Task: estimate the DD-r2SCAN result for an As substitutional on O (As_O) in monoclinic HfO2 (O site with Hf coordination number 3 and average bond distance 2.08 Å, supercell moment 1 μB for charge 0, 0 μB for charge -1) (remark: one charge is never the lowest (negative U); such values missed their lab check).
Answer: E(q = 0, R_eq of q = -1) − E(q = 0, R_eq of q = 0) 0.94 eV, S_HR in charge state 0, from the geometry of charge state -1 25, effective vibrational quantum ħΩ at charge 0 along the generalized coordinate Q between charge states 0 and -1 31 meV, E(q = -1, R_eq of q = 0) − E(q = -1, R_eq of q = -1) 0.97 eV, S_HR in charge state -1, from the geometry of charge state 0 25 and effective vibrational quantum ħΩ at charge -1 along the generalized coordinate Q between charge states 0 and -1 32 meV

Q: What does r2SCAN meta-GGA give for the vacancy–H complex (Va_Ga–H_i) in alpha-GaN (spin-polarized, total moment 1 μB at charge state -1 and 0 μB at charge state -2) (remark: such values missed their lab check)?
A: The E(q = -1, R_eq of q = -2) − E(q = -1, R_eq of q = -1) is 0.34 eV, the S_HR in charge state -1, from the geometry of charge state -2 is 7.8, the effective vibrational quantum ħΩ at charge -1 along the generalized coordinate Q between charge states -1 and -2 is 31 meV, the E(q = -2, R_eq of q = -1) − E(q = -2, R_eq of q = -2) is 0.50 eV, the S_HR in charge state -2, from the geometry of charge state -1 is 11 and the effective vibrational quantum ħΩ at charge -2 along the generalized coordinate Q between charge states -1 and -2 is 38 meV.

Task: estimate the r2SCAN meta-GGA result for an oxygen–silicon divacancy (Va_O–Va_Si) in α-quartz SiO2 (P3221) (total magnetic moment 0 μB for q = +2 and 1 μB for q = +1, metastable configuration at q = +2) (remark: a lower electronic state was found; it has rearranged away from the named sites; one charge is never the lowest (negative U); an unsure charge correction; less sure for a partly filled level; one charge would lose its carrier to a band; from an extrapolated curve; such values missed their lab check).
Answer: E(q = +2, R_eq of q = +1) − E(q = +2, R_eq of q = +2) 3.25 eV

Q: What does HSE06 hybrid DFT give for H at an interstitial site (H_i) in zinc-blende InP (F-43m) (total magnetic moment 1 μB for q = 0 and 0 μB for q = -1, metastable configuration at q = 0) (remark: one charge is never the lowest (negative U); such values missed their lab check)?
A: The E(q = 0, R_eq of q = -1) − E(q = 0, R_eq of q = 0) is 0.43 eV, the S_HR in charge state 0, from the geometry of charge state -1 is 35, the effective vibrational quantum ħΩ at charge 0 along the generalized coordinate Q between charge states 0 and -1 is 12 meV, the E(q = -1, R_eq of q = 0) − E(q = -1, R_eq of q = -1) is 0.47 eV, the S_HR in charge state -1, from the geometry of charge state 0 is 32 and the effective vibrational quantum ħΩ at charge -1 along the generalized coordinate Q between charge states 0 and -1 is 14 meV.

Task: estimate the DD-r2SCAN result for Re on Si's site in 4H-SiC (P63mc) (on the quasi-cubic site of Si, net spin 2 μB at charge +1 and 1 μB at charge 0) (remark: such values missed their lab check).
Answer: E(q = +1, R_eq of q = 0) − E(q = +1, R_eq of q = +1) 0.29 eV, S_HR in charge state +1, from the geometry of charge state 0 7.1, effective vibrational quantum ħΩ at charge +1 along the generalized coordinate Q between charge states +1 and 0 32 meV, E(q = 0, R_eq of q = +1) − E(q = 0, R_eq of q = 0) 0.26 eV, S_HR in charge state 0, from the geometry of charge state +1 6.5 and effective vibrational quantum ħΩ at charge 0 along the generalized coordinate Q between charge states +1 and 0 30 meV

Task: estimate the DD-r2SCAN result for N on Ge's site in diamond-cubic Ge (Fd-3m) (net spin 0 μB at charge +1 and 1 μB at charge 0) (remark: such values missed their lab check).
Answer: E(q = +1, R_eq of q = 0) − E(q = +1, R_eq of q = +1) 0.03 eV, S_HR in charge state +1, from the geometry of charge state 0 1.5, effective vibrational quantum ħΩ at charge +1 along the generalized coordinate Q between charge states +1 and 0 19 meV, E(q = 0, R_eq of q = +1) − E(q = 0, R_eq of q = 0) 0.03 eV, S_HR in charge state 0, from the geometry of charge state +1 1.5 and effective vibrational quantum ħΩ at charge 0 along the generalized coordinate Q between charge states +1 and 0 19 meV

Q: What does DD-r2SCAN give for a Cr substitutional on In (Cr_In) in bixbyite In2O3 (In site with O coordination number 6 and average bond distance 2.19 Å, supercell moment 1 μB for charge +2, 2 μB for charge +1) (remark: from an extrapolated curve; such values missed their lab check)?
A: The E(q = +2, R_eq of q = +1) − E(q = +2, R_eq of q = +2) is 1.10 eV and the S_HR in charge state +2, from the geometry of charge state +1 is 28.

Task: estimate the DD-r2SCAN result for interstitial N in beta-Ga2O3 (C2/m) (net spin 1 μB at charge 0 and 0 μB at charge -1, in a metastable form at charge 0) (remark: such values missed their lab check).
Answer: E(q = 0, R_eq of q = -1) − E(q = 0, R_eq of q = 0) 1.51 eV, S_HR in charge state 0, from the geometry of charge state -1 37, effective vibrational quantum ħΩ at charge 0 along the generalized coordinate Q between charge states 0 and -1 36 meV, E(q = -1, R_eq of q = 0) − E(q = -1, R_eq of q = -1) 1.81 eV, S_HR in charge state -1, from the geometry of charge state 0 38 and effective vibrational quantum ħΩ at charge -1 along the generalized coordinate Q between charge states 0 and -1 45 meV